First-principles data

Co [P63/mmc, no. 194], free-standing 0.79 nm thick (0001) film, 4 atomic layers, with 9.6 N atoms/nm² adsorbed in an ordered layer on the top face; r2SCAN on rescaled PBEsol geometries (remark: not checked against measurements); [E(slab + n N) − E(slab) − (n/2) E(N2)]/n without ZPE: 0.32 eV
Al3Sc [Pm-3m, no. 221], free-standing 1.3 nm thick (110) film, 9 atomic layers, both faces Al-terminated, with 4.2 N atoms/nm² adsorbed in an ordered layer on the top face; PBEsol on rescaled r2SCAN geometries (remark: not checked against measurements); [E(slab + n N) − E(slab) − (n/2) E(N2)]/n without ZPE: -1.14 eV